Simulation summary

## Cd2Hg3Se3Te2 [Cm, monoclinic], P substitutional on Se (site 3 of 3), 1-in-9 replacement
DFT (r2SCAN) results
substitutional energy: 1.36 eV